With PET-OMat-S+D3(BJ) (machine-learned potential), we obtain for CsNaHgSe2 in I-4m2, No. 119 an elastic constant C44 of 10.66 GPa, a polycrystalline Poisson's ratio ν (Hill average) of 0.260, an aggregate compressional wave velocity VP of 2.589 km/s, a vt (polycrystal) of 1.475 km/s and a θD from elastic constants of 157.1 K.

With HSE06+D3(BJ), we obtain for Bi4S4I3Cl in P3m1, No. 156 an elastic constant C44 of 10.53 GPa, a highest Γ-point phonon frequency of the simulation cell of 258.5 1/cm, a formation energy referenced to the P3m1 phases of BiSCl and BiSI of 6.549 meV per atom and a polycrystalline Poisson's ratio ν (Hill average) of 0.274.

With PET-OMat-S (machine-learned potential), we obtain for NbRhAu in I4mm, No. 107 (remark: doubtful: the cell is unstable against strain in DFT) an elastic constant C44 of 79.64 GPa and a polycrystalline Poisson's ratio ν (Hill average) of 0.381.

Calculations on TaAuPtPd in I-4m2, No. 119 with SevenNet-0 (machine-learned potential) yield an elastic constant C44 of 73.20 GPa, a polycrystalline Poisson's ratio ν (Hill average) of 0.402, an aggregate compressional wave velocity VP of 4.212 km/s, a vt (polycrystal) of 1.703 km/s and a θD from elastic constants of 226.7 K.

With PET-OMat-S (machine-learned potential), we obtain for Cu2CdZnO4 in I-42m an elastic constant C44 of 21.43 GPa, a polycrystalline Poisson's ratio ν (Hill average) of 0.351, an aggregate compressional wave velocity VP of 5.261 km/s, a vt (polycrystal) of 2.518 km/s and a θD from elastic constants of 373.2 K.

Calculations on SbInF6 in R-3 with PET-MAD-S 1.6+D3(BJ) (machine-learned potential) yield an elastic constant C44 of 32.51 GPa, a polycrystalline Poisson's ratio ν (Hill average) of 0.189, an aggregate compressional wave velocity VP of 3.064 km/s, a vt (polycrystal) of 1.898 km/s and a θD from elastic constants of 251.0 K.

Calculations on Pb4CdSe2Te3 in R3m, No. 160 with MACE-MPA-0 (machine-learned potential) yield an elastic constant C44 of 18.46 GPa, a polycrystalline Poisson's ratio ν (Hill average) of 0.348, an aggregate compressional wave velocity VP of 2.766 km/s, a vt (polycrystal) of 1.334 km/s and a θD from elastic constants of 140.8 K.

Calculations on CsRbLi2Te2 in P4mm, No. 99 with PET-OMat-S (machine-learned potential) yield an elastic constant C44 of 7.08 GPa, a polycrystalline Poisson's ratio ν (Hill average) of 0.256, an aggregate compressional wave velocity VP of 2.702 km/s, a vt (polycrystal) of 1.548 km/s and a θD from elastic constants of 157.0 K.

With DFT-PBEsol, we obtain for In3Al2P2Sb3 in R3m, No. 160 an elastic constant C44 of 23.60 GPa, a polycrystalline Poisson's ratio ν (Hill average) of 0.292, a calculated Vickers hardness (empirical relation) of 3.993 GPa, an aggregate compressional wave velocity VP of 4.330 km/s, a vt (polycrystal) of 2.348 km/s and a θD from elastic constants of 255.1 K.

With PET-OMAD-S (machine-learned potential), we obtain for SrPtCu in P-6m2 an elastic constant C44 of 27.14 GPa, a polycrystalline Poisson's ratio ν (Hill average) of 0.333, an aggregate compressional wave velocity VP of 3.579 km/s, a vt (polycrystal) of 1.792 km/s and a θD from elastic constants of 214.4 K.

With DFT-PBEsol, we obtain for stannite Ag2ZnSnTe4 an elastic constant C44 of 21.21 GPa, a polycrystalline Poisson's ratio ν (Hill average) of 0.357, an aggregate compressional wave velocity VP of 3.310 km/s, a vt (polycrystal) of 1.560 km/s and a θD from elastic constants of 166.1 K.

Calculations on AgBSe2 in I-42d with SevenNet-l3i5 (machine-learned potential) (remark: doubtful: the cell is unstable against strain in DFT) yield an elastic constant C44 of 18.63 GPa, a polycrystalline Poisson's ratio ν (Hill average) of 0.363, an aggregate compressional wave velocity VP of 3.910 km/s, a vt (polycrystal) of 1.812 km/s and a θD from elastic constants of 225.6 K.

Calculations on MgPtCuIn in F-43m with PBEsol+SOC yield an elastic constant C44 of 72.40 GPa and a polycrystalline Poisson's ratio ν (Hill average) of 0.391.

With SevenNet-l3i5 (machine-learned potential), we obtain for ZnSnSeO6 in P312 an elastic constant C44 of 19.15 GPa, a polycrystalline Poisson's ratio ν (Hill average) of 0.363, an aggregate compressional wave velocity VP of 5.468 km/s, a vt (polycrystal) of 2.534 km/s and a θD from elastic constants of 375.5 K.

Calculations on B7N2P4As in R3m with PET-OMat-S (machine-learned potential) yield an elastic constant C44 of 136.2 GPa, a polycrystalline Poisson's ratio ν (Hill average) of 0.216, a calculated Vickers hardness (empirical relation) of 17.98 GPa, an aggregate compressional wave velocity VP of 9.776 km/s, a vt (polycrystal) of 5.886 km/s and a θD from elastic constants of 886.7 K.

Calculations on SrCaPtAu in F-43m, No. 216 with DFT-PBEsol yield an elastic constant C44 of 23.48 GPa, a free-carrier plasma energy averaged over all directions of 5.600 eV, a ⟨ρλ⟩ (orientational average) of 12.57 10⁻¹⁶ Ω m², a polycrystalline Poisson's ratio ν (Hill average) of 0.330, an aggregate compressional wave velocity VP of 3.133 km/s and a vt (polycrystal) of 1.578 km/s.